Simulation summary

Compound, System, Functional, Remark, Initial-state O 1s binding-energy shift (relative to its element's mean in the defect-free film) [eV], Initial-state O 1s binding-energy shift (relative to the same atom without the defect) [eV]
amorphous In-Ga-Zn oxide (In:Ga:Zn = 1:3:2), "O atom (bonded to 2 In and 2 Ga; to 1 In and 2 Ga without the defect; 3.43 Å from the defect) at an O vacancy (charge +2; the missing O was bonded to 3 Ga and 1 Zn; nearest metals Ga at 2.1 Å, Ga at 2.3 Å, Ga at 2.3 Å, Zn at 2.4 Å and Ga at 3.0 Å)", r²SCAN, "not checked against measurements; a learned potential made the glass; without the cell's charged background, about 0.2 eV higher per unit of positive charge; with the core hole its sign may differ", 0.47, 0.48